When Ba2Ni3N2 (space group Cmce, no. 64) is calculated with DFT-r2SCAN, the mass per unit volume is 5.90 g/cm3, the formation energy with respect to competing phases is 18 meV atom⁻¹, the E_coh is 4.44 eV atom⁻¹ and the Fermi-level density of states is 0.37 per eV per atom.
We ran r2SCAN+rVV10 on LaBe2N2 (space group I4/mcm) and found that its mass per unit volume is 5.21 g/cm3, its formation energy with respect to competing phases is 31 meV atom⁻¹, its E_coh is 5.59 eV atom⁻¹ and its Fermi-level density of states is 0.22 per eV per atom.
We ran r2SCAN+rVV10 on CuRhTe (space group Pnma, no. 62) and found that its mass per unit volume is 9.97 g/cm3, its formation energy with respect to competing phases is 233 meV atom⁻¹, its E_coh is 4.19 eV atom⁻¹ and its Fermi-level density of states is 0.39 per eV per atom.
When NiGaAlO4 (space group Imma, no. 74) is calculated with r2SCAN+U+rVV10, the mass per unit volume is 5.42 g/cm3 and the formation energy with respect to competing phases is -9 meV atom⁻¹.
We ran DFT-r2SCAN on CsSbO3 (space group R-3, no. 148) and found that its mass per unit volume is 5.04 g/cm3, its formation energy with respect to competing phases is -10 meV atom⁻¹ and its E_coh is 4.03 eV atom⁻¹.
We ran DFT-r2SCAN on LiV3B8 (space group P6/mmm, no. 191) and found that its mass per unit volume is 4.20 g/cm3, its formation energy with respect to competing phases is 23 meV atom⁻¹, its E_coh is 6.06 eV atom⁻¹ and its Fermi-level density of states is 0.28 per eV per atom.
We ran DFT-r2SCAN on MnIr3Al2 (space group P-3m1, no. 164) and found that its mass per unit volume is 13.93 g/cm3, its formation energy with respect to competing phases is -2 meV atom⁻¹, its E_coh is 6.16 eV atom⁻¹ and its Fermi-level density of states is 0.23 per eV per atom.
We ran DFT-r2SCAN on KTl5O3 (space group P31m, no. 157) and found that its mass per unit volume is 8.64 g/cm3, its formation energy with respect to competing phases is -4 meV atom⁻¹ and its E_coh is 3.02 eV atom⁻¹.
We ran DFT-r2SCAN on CuIr3O8 (space group Cmmm) and found that its mass per unit volume is 10.19 g/cm3, its E_coh is 4.87 eV atom⁻¹ and its Fermi-level density of states is 0.521 per eV per atom.
When KY2CuO4 (space group P-3m1, no. 164) is calculated with r2SCAN+U, the mass per unit volume is 4.56 g/cm3 and the formation energy with respect to competing phases is 27 meV atom⁻¹.
When Ta3O5F4 (space group C2/m) is calculated with DFT-r2SCAN, the mass per unit volume is 6.28 g/cm3, the E_coh is 6.71 eV atom⁻¹ and the Fermi-level density of states is 0.292 per eV per atom.
We ran r2SCAN+rVV10 on Ba5Bi4 (space group Cmce, no. 64) (no spin) and found that its mass per unit volume is 6.59 g/cm3 and its E_coh is 3.56 eV atom⁻¹.
When Hg3MoO4 (space group C2/c, no. 15) is calculated with r2SCAN+rVV10, the mass per unit volume is 8.57 g/cm3, the formation energy with respect to competing phases is 54 meV atom⁻¹ and the E_coh is 3.62 eV atom⁻¹.
When Na6Pd3TeS5 (space group Cm, no. 8) is calculated with rev-vdW-DF2, the mass per unit volume is 3.80 g/cm3 and the formation energy with respect to competing phases is 38 meV atom⁻¹.
We ran DFT-r2SCAN on MgPd3O7 (space group R-3, no. 148) and found that its mass per unit volume is 5.75 g/cm3 and its E_coh is 3.98 eV atom⁻¹.
We ran DFT-r2SCAN on RhVO4 (space group I41md) and found that its mass per unit volume is 5.96 g/cm3, its formation energy with respect to competing phases is 22 meV atom⁻¹ and its E_coh is 5.40 eV atom⁻¹.
We ran DFT-r2SCAN on LiBO2 (space group R-3c, no. 167) and found that its mass per unit volume is 2.28 g/cm3, its formation energy with respect to competing phases is 114 meV atom⁻¹ and its E_coh is 5.81 eV atom⁻¹. In the lab, LiBO2 (P21/c) shows a density of 2.18 g/cm³.
We ran DFT-r2SCAN on Li15Al2N2 (space group P3m1, no. 156) and found that its mass per unit volume is 0.88 g/cm3, its formation energy with respect to competing phases is 22 meV atom⁻¹, its E_coh is 2.45 eV atom⁻¹ and its Fermi-level density of states is 0.38 per eV per atom.
We ran DFT-r2SCAN on ReB2-type MnB2 and found that its mass per unit volume is 5.53 g/cm3, its formation energy with respect to competing phases is 107 meV atom⁻¹, its E_coh is 5.44 eV atom⁻¹ and its Fermi-level density of states is 0.23 per eV per atom. When MnB2 (P6/mmm) is measured, the density is 5.37 g/cm³ (X-ray density).
We ran DFT-PBEsol on ScPt2Si (space group Cmcm, no. 63) and found that its mass per unit volume is 12.31 g/cm3 and its Fermi-level density of states is 0.27 per eV per atom.
When Ba2MgBi2F2 (space group P4/nmm, no. 129) is calculated with r2SCAN+rVV10, the mass per unit volume is 6.40 g/cm3, the formation energy with respect to competing phases is 47 meV atom⁻¹, the E_coh is 4.13 eV atom⁻¹ and the Fermi-level density of states is 0.11 per eV per atom.
When TiTc2Te (space group Fm-3m, no. 225) is calculated with DFT-r2SCAN, the mass per unit volume is 9.92 g/cm3, the E_coh is 5.13 eV atom⁻¹ and the Fermi-level density of states is 0.083 per eV per atom.
When TaV3O8 (space group Immm, no. 71) is calculated with r2SCAN+U, the mass per unit volume is 6.13 g/cm3 and the formation energy with respect to competing phases is 13 meV atom⁻¹.
When Zr6BeAl3C8 (space group Pm) is calculated with r2SCAN+rVV10, the mass per unit volume is 5.63 g/cm3, the formation energy with respect to competing phases is 32 meV atom⁻¹, the E_coh is 7.02 eV atom⁻¹ and the Fermi-level density of states is 0.12 per eV per atom.
We ran optB86b-vdW on Pt2Hg (space group P-3m1, no. 164) and found that its mass per unit volume is 19.41 g/cm3, its formation energy with respect to competing phases is 113 meV atom⁻¹ and its Fermi-level density of states is 0.61 per eV per atom.
We ran r2SCAN+rVV10 on Ti5NbSb2 (space group P-4m2) and found that its mass per unit volume is 6.72 g/cm3, its formation energy with respect to competing phases is 0 meV atom⁻¹, its E_coh is 5.07 eV atom⁻¹ and its Fermi-level density of states is 0.65 per eV per atom.
When HfWTe2 (space group P21/m, no. 11) is calculated with vdW-DF3-opt2, the mass per unit volume is 10.34 g/cm3, the formation energy with respect to competing phases is 530 meV atom⁻¹ and the Fermi-level density of states is 0.33 per eV per atom.
We ran DFT-r2SCAN on SrGe(BO3)2 (space group R-3, no. 148) and found that its mass per unit volume is 4.25 g/cm3, its formation energy with respect to competing phases is 6 meV atom⁻¹ and its E_coh is 6.07 eV atom⁻¹.
We ran DFT-r2SCAN on SnSe (space group P21/m, no. 11) and found that its mass per unit volume is 5.88 g/cm3, its formation energy with respect to competing phases is 18 meV atom⁻¹ and its E_coh is 3.33 eV atom⁻¹. In the lab, SnSe (Pnma) shows a cohesive energy of 619 kJ/mol (heats of formation). In the lab, SnSe (orthorhombic, Pnma) shows a density of 6.18 g/cm³.
When W3MoOs4 (space group P-6m2, no. 187) is calculated with DFT-r2SCAN, the mass per unit volume is 19.61 g/cm3, the E_coh is 7.62 eV atom⁻¹ and the Fermi-level density of states is 0.712 per eV per atom.
We ran DFT-r2SCAN on AgCuSiTe3 (space group Cc, no. 9) and found that its mass per unit volume is 5.73 g/cm3, its formation energy with respect to competing phases is 26 meV atom⁻¹ and its E_coh is 3.14 eV atom⁻¹.
When ZnGaAsS (space group Pmm2, no. 25) is calculated with DFT-r2SCAN, the mass per unit volume is 4.75 g/cm3, the formation energy with respect to competing phases is 24 meV atom⁻¹ and the E_coh is 3.23 eV atom⁻¹.